Task: estimate the r²SCAN+rVV10 result for CuPd2Ba6 (C2/m, #12).
Answer: ρλ product along the least favorable axis 34.0 ×10⁻¹⁶ Ω m² and spin polarization of the current 29 %

Task: estimate the r²SCAN+rVV10 result for Cs2GeI2Br2 (I4/mmm, #139).
Answer: cell volume per atom 43 Å³/atom

Q: What does DFT-r2SCAN give for PdBa3Te2O9 (P-3m1, #164)?
A: The magnetic moment is 0.0 μB per atom.

Q: What does DFT-r2SCAN give for Al2ZnCu5 (P4/mmm, #123)?
A: The ω_p is 8.49 eV, the rms Fermi velocity ⟨v_F²⟩^(1/2) is 12.4 ×10⁵ m/s, the figure of merit ρ_0λ is 8.58 ×10⁻¹⁶ Ω m², the lowest plasma frequency ω_p is 8.10 eV, the max. plasma freq. is 8.67 eV and the ρλ product along the best axis is 8.20 ×10⁻¹⁶ Ω m².

Q: What does DFT-r2SCAN give for Sn2Ti5N3 (R-3m, #166)?
A: The density of states at the Fermi level with spin-orbit coupling is 0.67 per eV per atom.

Q: What does r²SCAN+rVV10 give for La4N2S3 (C2/m)?
A: The ∂E_g/∂p is -40.4 meV/GPa, the calculated hydrostatic deformation potential of the gap (dE_g/dlnV) is 2.08 eV, the calculated volume deformation potential of the minimum direct band gap is 2.32 eV and the K is 51.6 GPa.

Task: estimate the DFT-HSE06 result for VU2Se6 (C2/m, #12).
Answer: calculated band gap 0.0 eV

Q: What does r²SCAN+U give for PuNaFr2I6 (Fm-3m, #225)?
A: The size of the spin moment per plutonium atom with spin-orbit interaction included is 4.74 Bohr magnetons and the net spin magnetisation including spin-orbit coupling is 4.86 μB per formula unit.